We ran HSE06 on r2SCAN geometries on an O atom (bonded to 2 In and 1 Ga; 3.17 Å from the defect) at interstitial H (charge +1; as a hydroxyl; nearest metals Zn at 2.5 Å, Ga at 2.5 Å, In at 2.6 Å, In at 3.4 Å and In at 3.4 Å) in amorphous InGaZnO4 (remark: such values missed their lab check; a learned potential made the glass) and found that its quadrupole coupling C_Q of ¹⁷O is 6.06 MHz.